First-principles data

- a-Al2O3 slab with 7.2 surface OH per nm², reaction O-[C3H9Si]* + AlMe3 → O-AlMe2* + [C3H9Si]Me (AlMe3 = trimethylaluminium) at a full inhibitor layer of (dimethylamino)trimethylsilane (bound by SiMe3(NMe2) + H* → SiC3H9* + C2H7N; 2.7 per nm²), 1.11 nm² cell: r²SCAN+rVV10 (remark: one patch of a glass that a learned potential made; the slab has a lower form) reacting Si-C distance at the transition state 2.05 Å, reacting Al-O distance at the transition state 1.76 Å, reacting Si-O distance at the transition state 2.02 Å, reacting Al-C distance at the transition state 2.24 Å
- a-SiO2 slab with 4.1 surface OH per nm², reaction O-[C3H9Si]* + ZnEt2 → O-ZnEt* + [C3H9Si]Et (ZnEt2 = diethylzinc) at a full inhibitor layer of (dimethylamino)trimethylsilane (bound by SiMe3(NMe2) + H* → SiC3H9* + C2H7N; 2.8 per nm²), less one molecule per cell,, 1.45 nm² cell: r²SCAN+rVV10 (remark: one patch of a glass that a learned potential made; the slab has a lower form) reacting Si-C distance at the transition state 2.26 Å, reacting Zn-O distance at the transition state 1.98 Å, reacting Si-O distance at the transition state 1.92 Å, reacting Zn-C distance at the transition state 2.17 Å